DFT results

1. hafnium zirconium sulfide HfZrS$_{4}$ (space group P-3m1), on the lattice of HfTiS4: PBE+D3(BJ) elastic modulus C$_{33}$ 81.99 GPa, elastic modulus C$_{44}$ 20.25 GPa, ν$_{VRH}$ 0.239